Computed values

| Compound | Symmetry | Case | Theory | Result | measured |
|---|---|---|---|---|---|
| CdZn5STe5 | P3m1 | Al substituting for Cd, 1 in 4 | r²SCAN | unit-cell parameter a 4.281 Å; unit-cell parameter c 21.21 Å; mean distance between the dopant and its 4 nearest neighbours 2.666 Å; relative variation of the volume per atom -0.129 % | - |
| GeCS4 | I-4 | - | r²SCAN | unit-cell parameter a 5.388 Å; unit-cell parameter c 8.171 Å | - |
| TaMoS4 | C2/m | - | PBE+D3(BJ) | unit-cell parameter a 24.49 Å; lattice parameter b 3.234 Å; unit-cell parameter c 5.607 Å; density 6.221 g cm⁻³; nearest-neighbor distance averaged over all atoms 2.422 Å; conventional-cell β 103.1 degrees | - |
| Li2In2SeS3 | C2 | - | r²SCAN | unit-cell parameter a 12.72 Å; lattice parameter b 5.746 Å; unit-cell parameter c 5.807 Å; conventional-cell β 116.9 degrees | - |
| CuPt-ordered In2PAs | - | point defect Sn_In (next to 1 As and 3 P), 1 in 14 | GGA-PBEsol | unit-cell parameter a 4.235 Å; unit-cell parameter c 20.91 Å; mean distance between the dopant and its 4 nearest neighbours 2.606 Å; relative variation of the volume per atom 0.979 % | - |
| epsilon-GaTe | - | - | PBE+D3(BJ) | unit-cell parameter a 4.081 Å; unit-cell parameter c 16.53 Å; density 5.497 g cm⁻³; nearest-neighbor distance averaged over all atoms 2.563 Å; mean spacing of neighbouring layers 8.263 Å | GaTe (monoclinic, C2/m): density = 5.44 g/cm³ |
| HfZr2S6 | C2/m | - | PBE+D3(BJ) | unit-cell parameter a 13.05 Å; lattice parameter b 3.623 Å; unit-cell parameter c 8.487 Å; density 4.713 g cm⁻³; nearest-neighbor distance averaged over all atoms 2.546 Å; conventional-cell β 103.6 degrees | - |
| Co3Ni2Cu | P-3m1 | - | GGA-PBE | unit-cell parameter a 2.494 Å; unit-cell parameter c 12.28 Å | - |
| Cu2InGaO4 | P-3m1 | - | GGA-PBE | unit-cell parameter a 3.190 Å; unit-cell parameter c 11.68 Å; density 6.064 g cm⁻³; nearest-neighbor distance averaged over all atoms 1.927 Å; minimum interatomic distance 1.861 Å | - |
| Fe5Pt2Ni3 | P4/mmm | Ru substituting for Fe (next to 4 Fe and 8 Pt), 10% Ru | GGA-PBEsol | unit-cell parameter a 2.595 Å; unit-cell parameter c 17.86 Å; mean distance between the dopant and its 12 nearest neighbours 2.662 Å; relative variation of the volume per atom 0.877 % | - |
| O'3-NaNiO2 | C2/m | N substituting for O, 12.5% N | GGA-PBEsol | unit-cell parameter a 5.084 Å; lattice parameter b 2.928 Å; unit-cell parameter c 5.464 Å; mean distance between the dopant and its 2 nearest neighbours 1.872 Å; relative variation of the volume per atom -1.149 % | - |
| YSc7N8 | C2/m | point defect O_N (site 3 of 4), 12.5% O | GGA-PBEsol | unit-cell parameter a 20.90 Å; lattice parameter b 3.193 Å; unit-cell parameter c 5.521 Å; mean distance between the dopant and its 6 nearest neighbours 2.309 Å; relative variation of the volume per atom -0.502 % | - |
| SrPdCdGa2 | Cmme | point defect Au_Cd, 1 in 6 | GGA-PBEsol | unit-cell parameter a 6.233 Å; lattice parameter b 6.242 Å; unit-cell parameter c 10.78 Å; mean distance between the dopant and its 8 nearest neighbours 2.898 Å; relative variation of the volume per atom -0.914 % | - |
| PdCoSi4 | P4/mmm | point defect Cu_Co, 12.5% Cu | GGA-PBE | unit-cell parameter a 3.859 Å; unit-cell parameter c 5.850 Å; mean distance between the dopant and its 8 nearest neighbours 2.419 Å; relative variation of the volume per atom 0.832 % | - |
| SnPb3O4 | I4mm | - | rVV10 | unit-cell parameter a 5.693 Å; unit-cell parameter c 10.00 Å | - |
| Sr3In | Fm-3m | - | GGA-PBE | unit-cell parameter a 8.663 Å; density 3.859 g cm⁻³; nearest-neighbor distance averaged over all atoms 3.751 Å; avg. distance from Sr to its 8 NNs 3.751 Å | - |
| Cd2SSe | P4/mmm | - | GGA-PBEsol | unit-cell parameter a 3.906 Å; unit-cell parameter c 5.527 Å | - |
| In2Ga2AlP5 | Cm | point defect Sn_In (site 1 of 2), 1 in 6 | r²SCAN | unit-cell parameter a 13.12 Å; lattice parameter b 3.981 Å; unit-cell parameter c 9.850 Å; mean distance between the dopant and its 4 nearest neighbours 2.577 Å; relative variation of the volume per atom 0.522 % | - |
| LiInTaNbN4 | F222 | - | GGA-PBEsol | unit-cell parameter a 6.147 Å; lattice parameter b 6.150 Å; unit-cell parameter c 8.927 Å; density 8.890 g cm⁻³; nearest-neighbor distance averaged over all atoms 2.174 Å; avg. distance from Ta to its 6 NNs 2.182 Å | - |
| B2AsSb | R3m | point defect S_As, 1 in 16 | GGA-PBEsol | unit-cell parameter a 3.545 Å; unit-cell parameter c 17.36 Å; mean distance between the dopant and its 4 nearest neighbours 2.088 Å; relative variation of the volume per atom -0.322 % | - |
| CsLiBr2 | P4/nmm | - | GGA-PBE | unit-cell parameter a 5.229 Å; unit-cell parameter c 10.12 Å | - |
| ScBSe3 | I-4m2 | - | GGA-PBEsol | unit-cell parameter a 3.579 Å; unit-cell parameter c 15.51 Å; density 4.895 g cm⁻³; nearest-neighbor distance averaged over all atoms 2.296 Å; minimum interatomic distance 2.140 Å | - |
| BaTi2As2O | P4/mmm | point defect N_O, 1 in 4 | GGA-PBE | unit-cell parameter a 4.070 Å; unit-cell parameter c 7.338 Å; mean distance between the dopant and its 4 nearest neighbours 2.002 Å; relative variation of the volume per atom -0.284 % | - |
| TaMoS2Te2 | P-6m2 | point defect Ga_Mo, 1 in 4 | rev-vdW-DF2 | unit-cell parameter a 3.441 Å; unit-cell parameter c 12.98 Å; mean distance between the dopant and its 6 nearest neighbours 2.546 Å; relative variation of the volume per atom 2.318 % | - |